Computed values

TiCaLa2O6 (space group #148) was studied in DFT (PBEsol), where its formation energy equals -3.4 eV per atom.
ZnPtSrBa (space group #160) was studied in vdW-DF-cx, where its formation energy equals -0.5 eV per atom.
Within LAK, Si5Sn (space group #156) is found to have a formation energy of 0.1 eV per atom.
Within HSE06 hybrid DFT, La2Au3Zn (space group Pmm2) (remark: doubtful: it includes the strain energy of another functional's geometry) is found to have a formation energy of -0.8 eV per atom.
Within MS2, TiK2H6 (space group #189) is found to have a formation energy of -0.3 eV per atom.
ZnPt2Hf (space group #123) was studied in r2SCAN+SOC, where its formation energy equals -0.8 eV per atom.
Within DFT (PBEsol), Zn3CdSeTe3 (space group #38) is found to have a formation energy of -0.4 eV per atom.
AuAgSr2AsPO8 (space group #38) was studied in PBEsol+D3(BJ), where its formation energy equals -1.9 eV per atom.
Within DFT (PBEsol), Rh2MoTi3 (space group #123) is found to have a formation energy of -0.6 eV per atom.
Within DFT (PBEsol), AlYSc3N5 (space group #107) is found to have a formation energy of -1.7 eV per atom.
Zr2BaAs2 (space group #139) was studied in DFT (PBEsol), where its formation energy equals -1.0 eV per atom.
Within rev-vdW-DF2, Hf2PdAg (space group P4/mmm) is found to have a formation energy of -0.3 eV per atom.